DFT-LDA predicts that Pt2GeSi (space group Pmn21, orthorhombic) (+2.4% shear strain between [001] and [100]) has a density of states within about 0.2 eV of the Fermi level of 0.240 states/eV per atom.
DFT-LDA gives GaSb (space group I-4m2) a density of states within about 0.2 eV of the Fermi level of 0.378 states/eV per atom and a mean Fermi velocity of 12.29 10⁵ m/s.
DFT (r2SCAN) gives a sheet of WHfSTe3 a density of states within about 0.2 eV of the Fermi level of 0.399 states/eV per atom.
DFT (PBE) predicts that MoRhIr2 (space group P3m1, trigonal) (on the lattice of MoRhCo2) has a density of states within about 0.2 eV of the Fermi level of 0.737 states/eV per atom and a mean Fermi velocity of 5.314 10⁵ m/s.
DFT (PBEsol) predicts that TaVN2 (space group P-6m2, hexagonal) (remark: doubtful) has a density of states within about 0.2 eV of the Fermi level of 0.092 states/eV per atom.
DFT (r2SCAN) gives Sn2CdSeTe2 (space group P3m1, trigonal) (remark: doubtful) a density of states within about 0.2 eV of the Fermi level of 0.039 states/eV per atom.
DFT-LDA predicts that Si5C4Ge (space group Cm, monoclinic) (+4.5% shear strain between [100] and [010]) has a density of states within about 0.2 eV of the Fermi level of 0.106 states/eV per atom, an energy relative to the unstrained cell of 6.497 meV/atom and a shear stress of 4.042 GPa.
DFT (PBE) gives Ti3Hg (space group Pm-3n) (on the lattice of Ti3Ir) a density of states within about 0.2 eV of the Fermi level of 0.760 states/eV per atom.